At the PET-OMAD-S (machine-learned potential) level, Mg3ZnSe4 in P-43m shows an isotropic shear modulus μ (Hill approximation) of 15.55 GPa, a Young's modulus (Voigt–Reuss–Hill average) of 42.22 GPa, a second-order elastic constant C$_{11}$ of 61.64 GPa, a second-order elastic constant C$_{12}$ of 43.23 GPa, a second-order elastic constant C$_{44}$ of 22.10 GPa and a polycrystalline Poisson's ratio ν (Hill average) of 0.357.